Task: estimate the HSE result for EuBi2O4Br [P4/mmm].
Answer: electronic permittivity 5.23, refractive index 2.29, birefringence 0.163, reflectance below the gap 0.153 and electronic polarisability 19.9 Å³ per formula unit